{"formula": "indium zinc oxide (amorphous, 5 In per 1 Zn)", "case": "O atom (bonded to 4 In at 2.09 to 2.39 Å), defect-free, quenched sample 2", "xc": "r2SCAN", "remark": "such values missed their lab check; a learned potential made the glass", "electric quadrupole coupling constant C_Q of the O-17 nucleus [MHz]": -1.05, "quadrupolar asymmetry parameter ηQ": 0.31}
{"formula": "InGaZnO4 (amorphous, low density, 5.24 g/cm³)", "case": "Ga atom (bonded to 4 O; 3.53 Å from the defect) at an O vacancy (charge +2; the missing O was bonded to 1 Ga and 2 Zn; nearest metals Zn at 1.9 Å, Zn at 2.0 Å, Ga at 2.2 Å, Zn at 3.3 Å and Ga at 3.5 Å)", "xc": "r2SCAN", "remark": "not checked against measurements; a learned potential made the glass; without the cell's charged background, about 0.2 eV higher per unit of positive charge; with the core hole its sign may differ", "initial-state Ga 1s core-level shift (CLS) from the mean Ga binding energy in the defect-free film [eV]": 0.46, "defect-induced initial-state shift in the Ga 1s binding energy of the same atom [eV]": 0.63}
{"formula": "pair of neutral P and Mn atoms in vacuum", "case": "lowest electronic state found, classical scattering by the repulsive part of the potential, by centre-of-mass energy", "xc": "scalar-relativistic ωB97M-V", "remark": "not checked against measurements", "momentum-transfer cross section at 100 eV [Å²]": 2.99, "momentum-transfer cross section at 300 eV [Å²]": 1.80, "momentum-transfer cross section at 1000 eV [Å²]": 0.870, "momentum-transfer cross section at 3000 eV [Å²]": 0.395}
{"formula": "diamond (carbon)", "case": "Zn substitutional, charge +1, 3 unpaired electrons, no free-carrier scattering", "xc": "HSE06 (partly with r2SCAN force constants) + T-matrix and Boltzmann transport", "remark": "the same calculation in r2SCAN missed its lab check on dopants that give free carriers; leaves out scattering by the defect's spin or reorientation; from a small supercell, whose images affect the defect strongly", "critical defect density nc for a 10% loss of lattice thermal conductivity (LTC) at 300 K [cm⁻³]": 1.6e+18, "critical defect density nc for a 50% loss of lattice thermal conductivity (LTC) at 300 K [cm⁻³]": 2.3e+19}
{"formula": "gas-phase reaction PbCl3 → PbCl2 + Cl", "xc": "ωB97M(2)//PBE0-D3(BJ)", "bond dissociation energy at 298 K (as an enthalpy) [kJ/mol]": 97.7}
{"formula": "bulk NiCl2", "sg": "R-3m", "case": "etch reaction NiCl2(s) + 2 Hdmae(g) → Ni(dmae)2(g) + 2 HCl(g) (dmae = 2-dimethylaminoethoxide)", "xc": "HSE06-D3(BJ)//r2SCAN+rVV10", "remark": "only r2SCAN+rVV10 has a lab check's verdict; another spin state is close in energy", "energy change of the overall reaction per etched atom [eV]": 2.65}
{"formula": "gaseous Si(CF3)⁻", "case": "triplet, anion of: (trifluoromethyl)silicon", "xc": "B2GP-PLYP-D3(BJ)//ωB97X-D3(BJ)", "remark": "the singlet is spin-contaminated, so the true gap is probably about twice this", "E(singlet) − E(triplet) [eV]": 0.24}
{"formula": "bare Mo(110)", "case": "MoO2Cl2 adsorbed on a full inhibitor layer of HCOOH (bound by HCOOH → CHO2* + ½ H2; 7.2 per nm²), less one molecule per cell,, 1.54 nm² cell, gas at 10 Pa", "xc": "transition-state theory on optB88-vdW//r2SCAN+rVV10", "remark": "not checked against measurements; with estimated vibrations", "log10 of the equilibrium fractional coverage by the intact molecule at 400 °C, ignoring reactions": -0.6}
{"formula": "amorphous SiO2 with 4.1 OH/nm²", "case": "reaction [C5H9O2]* + Hf(NMe2)4 → NMe2* + [C5H9O2]Hf(NMe2)3 (Hf(NMe2)4 = tetrakis(dimethylamido)hafnium) at a full inhibitor layer of pivalic acid (bound by tBuCOOH + OH* → C5H9O2* + H2O; 2.8 per nm²), less one molecule per cell,, 1.45 nm² cell", "xc": "HSE06-D3(BJ)//r2SCAN+rVV10", "remark": "not checked against measurements; an unconfirmed saddle; one patch of a glass that a learned potential made; the slab has a lower form", "ETS − E(separated reactants) [eV]": 0.42, "activation barrier relative to the adsorbed state [eV]": 1.43}
{"formula": "adsorbate-free Cu(111)", "case": "surface Cu atom (bonded to 9 Cu, and to O of the adsorbate; 0.1 Å above the adsorbate-free surface's top heavy atom; one of 2 alike) beside intact adsorbed HCHO, coverage 1.14 per nm²", "xc": "r2SCAN ΔSCF on r2SCAN+rVV10 geometries", "BE(Cu 2p3/2) relative to the Fermi edge with single-line experimental calibration [eV]": 932.43, "EB(Cu 2p3/2) − EB(substrate Cu 2p3/2) [eV]": -0.38, "initial-state contribution to the Cu 2p3/2 core-level shift relative to the substrate peak [eV]": -0.38, "Cu 2p3/2 XPS shift due to final-state effects, measured from the substrate's own peak [eV]": 0.00}
{"formula": "the aqueous cleavage of the Al-O bond of Al(OH)2(H2O)-OSi(OH)3 (a cluster model of a silicate of Al) by Cl⁻", "case": "3 further explicit waters, etchant at 1 mol/L, a path on which the metal first binds the new group", "xc": "r2SCAN-D4/SMD//B3LYP-D4", "remark": "this method missed its lab check; includes the metal's uptake of water; the metal may hold too few waters; forms with a further bridge, which can be much lower, were left out", "G_rel of the reactant complex (RC) at 25 °C, with the infinitely separated reactants set to zero [kJ/mol]": -33.4, "ΔG‡(TS1) vs. separated reactants (Al–Cl formation + H transfer, 25 °C) [kJ/mol]": 14.5, "ΔG(separated reactants → intermediate) at 25 °C, with the bond still intact and a new ligand other than water on the metal [kJ/mol]": 8.8, "relative free energy of TS2 at 25 °C (Al-O cleavage, separated reactants taken as zero) [kJ/mol]": 25.9, "product-complex free energy at 25 °C, referenced to the free reactants [kJ/mol]": 0.2}
{"formula": "Al(CH3CH(CH2)CH3)2Cp adsorbed on Al-terminated γ-TiAl(110)", "xc": "rev-vdW-DF2", "remark": "some starts fell apart, so it may be short-lived", "minimum Al-Al bond length between adsorbate and surface [Å]": 2.69, "shortest adsorbate-to-substrate Al–Ti bond distance [Å]": 3.19, "shortest adsorbate-to-substrate C–Al bond distance [Å]": 2.51, "maximum Al–C bond distance in the adsorbate [Å]": 2.12, "longest C-C bond length in the adsorbate [Å]": 1.55}
{"formula": "SiBr3I adsorbed on Si-terminated tetragonal MoSi2(112)", "xc": "optB88-vdW//rev-vdW-DF2", "remark": "the same calculation in rev-vdW-DF2 missed its lab check on binding energies; an adsorbate has partly split", "ΔG_ads (harmonic approximation, 200 °C, 10 Pa) [eV]": 0.08, "ΔG_ads (harmonic approximation, 300 °C, 10 Pa) [eV]": 0.32, "ΔG_ads (harmonic approximation, 400 °C, 10 Pa) [eV]": 0.57}
{"formula": "single Sc adatom on suspended graphene with a six-atom vacancy formed by removing one hexagonal ring", "xc": "rev-vdW-DF2 on r2SCAN+rVV10 geometries", "remark": "the same calculation in r2SCAN+rVV10 missed its lab check", "E_bind at the most favourable binding site, free-atom reference, positive when bound [eV]": 9.55, "energy of the lowest-energy site referenced to the adatom on the pristine sheet [eV]": -8.00}
{"formula": "BaNiSn3", "sg": "I4mm, tetragonal", "case": "r2SCAN structure", "xc": "r2SCAN with spin–orbit coupling", "mean Fermi velocity vF [×10⁵ m/s]": 6.86}
{"formula": "amorphous In-Ga-Zn oxide (In:Ga:Zn = 1:2:1)", "case": "O atom (bonded to 1 In and 2 Ga; 3.00 Å from the defect) at interstitial H (charge +1; as a hydroxyl; nearest metals Ga at 2.3 Å, Zn at 2.4 Å, Ga at 2.5 Å, Zn at 2.7 Å and Ga at 2.9 Å)", "xc": "r2SCAN", "remark": "not checked against measurements; a learned potential made the glass; without the cell's charged background, about 0.2 eV higher per unit of positive charge; with the core hole its sign may differ", "initial-state O 1s core-level shift (CLS) from the mean O binding energy in the defect-free film [eV]": 0.34, "defect-induced initial-state shift in the O 1s binding energy of the same atom [eV]": -0.05}
{"formula": "zinc-blende aluminum arsenide", "case": "C at the As position paired with H at an interstitial site, in its lowest form at each charge", "xc": "r2SCAN", "remark": "not checked against measurements", "Ω_rel for q = -2 with EF at the valence-band maximum [Å³]": -24.6, "trace of the relaxation volume tensor for q = -2, EF at the CBM [Å³]": -18.3, "lower bound over defect orientations of the formation energy change per unit tensile biaxial strain in the (001) plane, charge -2, Fermi level at VBM [meV/%]": 111, "maximum dE_f/dε over defect orientations for biaxial tensile strain in the (001) plane, q = -2, EF at the VBM [meV/%]": 128, "strain derivative of the defect formation energy for uniaxial stress along [110] (tensile strain positive), charge state -2, EF at the VBM, minimum over defect orientations [meV/%]": 49, "maximum strain derivative of the defect formation energy over orientations, uniaxial tension along [110], charge state -2, Fermi level at the VBM [meV/%]": 63}
{"formula": "TiBr4 adsorbed on Si(100)-(2×1), with one OH and one H on each dimer, and every OH on the same side of the row", "case": "coverage 0.85 per nm², intact", "xc": "r2SCAN+rVV10", "shortest Ti(adsorbate)-O(surface) bond length [Å]": 2.17, "minimum H-bond length, surface O-H···Br (H···acceptor distance) [Å]": 2.61, "largest change in Br-Ti bond length on adsorption [Å]": 0.079}
{"formula": "gas-phase reaction Sn(OEt)2 → SnH(OEt) + MeCHO", "xc": "r2SCAN-D4//PBE0-D3(BJ)", "remark": "not checked against measurements", "heat of reaction at 298 K (ΔH, negative if exothermic) [kJ/mol]": 157.5}
{"formula": "gas-phase dissociative ionization e⁻ + V(O)Me3 → V(O)Me2⁺ + CH3 + 2 e⁻", "xc": "r2SCAN-D4//ωB97X-D3(BJ)", "remark": "not checked against measurements", "thermodynamic threshold (T = 0 K) [eV]": 10.48}
{"formula": "amorphous indium gallium zinc oxide with an atomic ratio of In:Ga:Zn = 2:2:1", "case": "O atom (bonded to 2 In and 1 Zn; 3.60 Å from the defect) at interstitial H (charge -1; as H on metal; nearest metals In at 1.9 Å, In at 2.0 Å, In at 2.8 Å, In at 3.1 Å and In at 3.4 Å)", "xc": "HSE06 on r2SCAN geometries", "remark": "such values missed their lab check; a learned potential made the glass; usually not the lowest form at this charge", "electric quadrupole coupling constant C_Q of the O-17 nucleus [MHz]": 6.77}
{"formula": "hafnium silicate", "sg": "I41/amd, tetragonal", "case": "Ge at the Hf position, charge -1, spin 1/2, about C2v symmetry, nucleus: Si with 4 O at 1.62 to 1.63 Å, 3.5 Å from the atom with the most spin, mean of 2 alike", "xc": "HSE06", "remark": "this charge is never the stable one; the isotropic part lacks core polarization", "²⁹Si HFC Axx (principal value of smallest magnitude) [MHz]": -17.9, "²⁹Si principal hyperfine coupling constant (intermediate in magnitude) [MHz]": -17.9, "²⁹Si principal hyperfine coupling constant of largest magnitude [MHz]": -23.8}
{"formula": "pair of neutral Ar and Fe atoms in vacuum", "case": "lowest electronic state found, relative to the separate atoms", "xc": "scalar-relativistic CCSD(T)", "remark": "not checked against measurements; less sure, as one determinant describes the pair poorly", "V(r = 1.5 Å) [eV]": 10.15, "V(r = 2.2 Å) [eV]": 1.152}
{"formula": "beta-silicon nitride", "sg": "P63/m, hexagonal", "case": "Re at the Si position, net spin 1 μB at charge 0 and 0 μB at charge -1", "xc": "HISS", "remark": "such values missed their lab check", "vertical photoluminescence energy for electron capture at charge 0 [eV]": 1.94, "optical ionization energy (vertical) for electron detrapping from charge -1 [eV]": 3.36, "vertical photoluminescence energy for hole capture at charge -1 [eV]": 3.27, "vertical photoionisation energy for hole release from charge state 0 [eV]": 4.69}